crystal  space group  system  functional  remark  result
NbAs2  C2/m  -  PBE0  doubtful  calculated direct band gap 0.746 eV
Ag2ScAlSTe3  P1  on the lattice of Ag2AlGaSTe3  HSE  -  calculated direct band gap 2.427 eV; mh* (harmonic average over directions) 0.817 m_e
SrGa2As2  P63/mmc  -  optB88-vdW  doubtful: the k-points may have missed a band edge, or a crossing of bands  calculated direct band gap 0.503 eV
Sc2Te3  Fddd  at 1 GPa  HSE  -  calculated direct band gap 0.561 eV